Calculated properties

Crystal; Symmetry; Case; Method; Result
Pd3Ni4Ge4Si; I4mm; +2% biaxial strain in the (001) plane, other dimensions held; AM05; calculated E_g 0.00 eV
TiWSi4; Amm2; -; GGA-PBE; electronic DOS in a window of about ±0.2 eV centered on the Fermi energy 0.561 states/eV per atom
IrPtSi2; P21/m; +1.5% biaxial strain in the (100) plane, other dimensions held; PET-MAD-S 1.6 (machine-learned potential); "strain energy E_s 7.715 meV atom⁻¹; mean in-plane stress (negative in compression) 5.428 GPa"
trigonal Te; P3121; at 4.5 GPa; PET-OMat-S+D3(BJ) (machine-learned potential); lowest q = 0 optical phonon frequency ν_opt (minus sign if imaginary) 67.35 cm^-1